Calculated properties

## amorphous InGaZnO$_{4}$ with a surface OH concentration of 6.9 per nm², reaction O-H* + O-Hf(NMe2)3* → (O)2Hf(NMe2)2* + HNMe2 (later ligand exchange; following O-H* + Hf(NMe2)4 → O-Hf(NMe2)3* + HNMe2; the grafted Hf is bonded to one O and one OH of the surface), periodic surface cell, 1.16 nm²
r²SCAN+rVV10 results
remark: may be largely strain; one patch of a glass that a learned potential made; other bonds change too
ZPE correction to the reaction energy, with separated products as the final state: -0.03 eV

## aqueous cleavage of the B-N bond of B(OH)2-NHBH2 (a cluster model of boron nitride) by acid hydrolysis with H3O⁺, 3 additional explicit water molecules, 1 M etchant, associative mechanism
PBE0-D3(BJ)/SMD//B3LYP-D4 results
remark: this method missed its lab check; in ωB97M-V/SMD it lies below a neighboring minimum, so is no barrier from that side; probably too high, as the hydronium must stay beside the bond
ΔG(TS3, B–N cleavage + H transfer) vs. separated reactants at 25 °C: 68.9 kJ mol⁻¹

## wurtzite GaN with Mg on 25% of the cation sites and Hf on 25% of the cation sites, stress-free, one quasi-random Ga24Mg12Hf12N48 cell
r²SCAN+rVV10 results
remark: not checked against measurements
longitudinal sound velocity v$_{33}$^D: 5.87 km/s

## tetragonal InMg [#123], Fuchs–Sondheimer p = 0, no grain-boundary scattering, averaged over orientations
PBEsol + a Boltzmann size-effect model results
remark: not checked against measurements; its bulk resistivity comes from a calculation that missed its lab check
resistivity of a 5 nm wide square wire at 295 K: 21.1 uOhm cm
resistivity of a 10 nm wide square wire at 295 K: 13.1 uOhm cm
resistivity of a 20 nm wide square wire at 295 K: 9.00 uOhm cm
resistivity of a 50 nm wide square wire at 295 K: 6.59 uOhm cm

## gaseous GaMe2(CH2SiMe3)⁺, doublet, cation of: dimethyl(trimethylsilylmethyl)gallium
ωB97X-D3(BJ) results
stockholder (Hirshfeld) charge on Ga: 0.58 e
net charge on each methyl ligand from Hirshfeld population analysis: -0.03 e
Hirshfeld charge on the trimethylsilylmethyl ligand: 0.48 e
Hirshfeld spin population on the Ga atom: 0.13
sum of Hirshfeld atomic spin populations within each CH3 ligand: 0.05
Hirshfeld spin population on the trimethylsilylmethyl ligand: 0.77

## tetragonal CaNi$_{2}$Si$_{2}$ [#139]
r²SCAN results
remark: not checked against measurements
e-ph coupling constant: 0.340
transport e-ph coupling strength in the a direction, λ$_{tr}$,a: 0.398
transport EPC constant λ$_{tr}$ (c axis): 0.337
logarithmically averaged phonon energy ħω_log: 20.6 meV

## the reaction SiI2N(CH3)2* → N(CH3)2* + SiI2* on Si-terminated hexagonal MoSi2(10-11)
rev-vdW-DF2 results
remark: not checked against measurements; the surface itself rearranges
reaction energy at infinite separation of the adsorbed species: -0.39 eV

## interstitial hydrogen near the interface between Si$_{4}$O$_{5}$N$_{2}$ and Si(001), 0.1 Å into Si, measured from interface 1, 1 N bonds (q = +1), 1 Si bonds (q = -1)
TASK results
remark: one site in one model; a metastable level in HSE06; the same calculation in HSE06 missed its lab check
thermodynamic charge-state transition energy (+1/0) from the top of the silicon valence band: 0.90 eV
thermodynamic charge-state transition energy (0/-1) from the top of the silicon valence band: 0.42 eV

## a single Ag adatom on bare θ-TaN(0001), ending in Ta
transition-state theory on rev-vdW-DF2 results
remark: the same calculation in r2SCAN+rVV10 missed its lab check on barriers
single-path hopping rate in the most favourable direction at 25 °C: 4.5e+09 s⁻¹
single-path hopping rate in the most favourable direction at 100 °C: 1.4e+10 s⁻¹
single-path hopping rate in the most favourable direction at 250 °C: 5.3e+10 s⁻¹

## a shorted capacitor of polar (Pca21) Hf0.5Zr0.5O2 (001) between Ni(001) electrodes, 8 cation planes thick, ordered alloy, fcc Ni strained to fit the film, abrupt single-domain model, polarization counted from cubic fluorite, planes counted from the interface that the polarization points away from
r²SCAN+rVV10 results
remark: not checked against measurements
layer-projected DOS at the Fermi energy, cation layer 1: 0.037 per eV per cation
layer-projected DOS at the Fermi energy, cation layer 2: 0.0021 per eV per cation
layer-projected DOS at the Fermi energy, cation layer 3: 0.00013 per eV per cation
layer-projected DOS at the Fermi energy, cation layer 4: 1.3e-05 per eV per cation
layer-projected DOS at the Fermi energy, cation layer 5: 2.8e-05 per eV per cation
layer-projected DOS at the Fermi energy, cation layer 6: 0.00037 per eV per cation

## gas-phase insertion reaction of SiF$_{2}$ with MoO$_{2}$I$_{2}$ giving MoO$_{2}$(SiF$_{2}$I)I
ωB97X-D3(BJ) results
remark: a species has a lower, rearranged form
change in entropy from reactants to products at 298 K and 1 bar: -156.2 J/(mol K)
zero-point energy correction to the reaction enthalpy: 6.1 kJ mol⁻¹

## cubic CPbSc$_{3}$ [#221], cell and coordinates from the r²SCAN meta-GGA
r²SCAN + spin-orbit coupling results
ballistic conductance per unit area across the (001) plane: 0.391 ×10¹⁵ S/m²
ballistic conductance per unit area across the (110) plane: 0.359 ×10¹⁵ S/m²
ballistic conductance per unit area across the (111) plane: 0.359 ×10¹⁵ S/m²

## a free-standing (001) film of 6 cation layers cut from polar orthorhombic (Pca21) ZrO2, polar axis c, at +3% biaxial strain, with 1 × (OH⁻ added on the positive face and H⁺ added on the negative face) per 28 Å² cell
r²SCAN+rVV10 results
remark: not checked against measurements; sensitive to the arrangement of H
vacuum level difference between the polar faces (positive minus negative): 0.49 eV

## loss of one H atom from adsorbed CH$_{3}$NH$_{2}$ to the surface, forming CH$_{2}$NH$_{2}$* and H*, on Si-terminated TaSi$_{2}$(10$\bar{1}$2)
optB88-vdW//rev-vdW-DF2 results
remark: the same calculation in rev-vdW-DF2 missed its lab check
E$_{TS}$ − E$_{IS}$, with the adsorbed reactant as initial state: 1.46 eV
TS energy vs. gas-phase reactant: 0.42 eV

## Al3Sc [Pm-3m], Fe on Al's site, rich limits set by the pure elements or spontaneous vacancies, ignoring other compounds
RPBE on r²SCAN geometries results
remark: not checked against measurements
dissolution energy of Fe from bulk Fe (Al-rich): 0.32 eV
dissolution energy of Fe from bulk Fe (Sc-rich): -0.26 eV

## interstitial H near the interface of pseudomorphic Si0.5Ge0.5 on Si(001), 1.4 Å into the Si from interface 1, bonded to 2 Si at charge +1, bonded to 1 Si at charge -1
r²SCAN results
remark: one site in one model; a metastable level in HSE06; the same calculation in HSE06 missed its lab check
(+1/0) charge transition level above the VBM of Si$_{0.5}$Ge$_{0.5}$: 0.18 eV